{"formula": "NbWS2Se2", "sg": "P-3m1", "xc": "rVV10", "c33 [GPa]": 63.06, "c44 [GPa]": 9.96, "Poisson's ratio (Voigt–Reuss–Hill average)": 0.272}
{"formula": "RhPdAs", "sg": "P4/nmm", "xc": "DFT-r2SCAN", "c33 [GPa]": 303.9, "Poisson's ratio (Voigt–Reuss–Hill average)": 0.388, "polycrystalline longitudinal elastic wave velocity vl [km/s]": 4.660, "transverse elastic wave velocity in the polycrystal [km/s]": 1.992, "Debye temperature ΘD from the average sound velocity [K]": 268.5}
{"formula": "MgTaPd6", "sg": "P4/mmm", "xc": "DFT-HSE06", "c33 [GPa]": 235.8, "c44 [GPa]": 97.80, "Poisson's ratio (Voigt–Reuss–Hill average)": 0.288, "polycrystalline longitudinal elastic wave velocity vl [km/s]": 4.917, "transverse elastic wave velocity in the polycrystal [km/s]": 2.685, "Debye temperature ΘD from the average sound velocity [K]": 359.8}
{"formula": "Cs2K2ZnBi2", "sg": "R-3m", "xc": "DFT-r2SCAN", "c33 [GPa]": 29.38, "c44 [GPa]": 3.69, "Poisson's ratio (Voigt–Reuss–Hill average)": 0.275, "polycrystalline longitudinal elastic wave velocity vl [km/s]": 2.159, "transverse elastic wave velocity in the polycrystal [km/s]": 1.202, "Debye temperature ΘD from the average sound velocity [K]": 108.7}
{"formula": "V5W2", "sg": "R-3m", "xc": "DFT-PBEsol", "c33 [GPa]": 304.1, "c44 [GPa]": 65.63, "Poisson's ratio (Voigt–Reuss–Hill average)": 0.385, "polycrystalline longitudinal elastic wave velocity vl [km/s]": 5.330, "transverse elastic wave velocity in the polycrystal [km/s]": 2.305, "Debye temperature ΘD from the average sound velocity [K]": 324.0}
{"formula": "TiNi6Si", "sg": "P4/mmm", "xc": "DFT-r2SCAN", "c33 [GPa]": 312.1, "c44 [GPa]": 149.6, "Poisson's ratio (Voigt–Reuss–Hill average)": 0.294, "polycrystalline longitudinal elastic wave velocity vl [km/s]": 6.730, "transverse elastic wave velocity in the polycrystal [km/s]": 3.633, "Debye temperature ΘD from the average sound velocity [K]": 544.8}
{"formula": "Pb2NiF6", "sg": "P-3m1", "xc": "PBEsol+U", "c33 [GPa]": 160.7, "c44 [GPa]": 39.55, "largest local magnetic moment (spin contribution) [μB]": 1.758, "Poisson's ratio (Voigt–Reuss–Hill average)": 0.351, "polycrystalline longitudinal elastic wave velocity vl [km/s]": 4.123, "transverse elastic wave velocity in the polycrystal [km/s]": 1.977}
{"formula": "CdH12TeO9", "sg": "R3", "xc": "DFT-r2SCAN", "c33 [GPa]": 42.17, "c44 [GPa]": 5.44, "Poisson's ratio (Voigt–Reuss–Hill average)": 0.365, "polycrystalline longitudinal elastic wave velocity vl [km/s]": 3.969, "transverse elastic wave velocity in the polycrystal [km/s]": 1.832, "Debye temperature ΘD from the average sound velocity [K]": 290.5}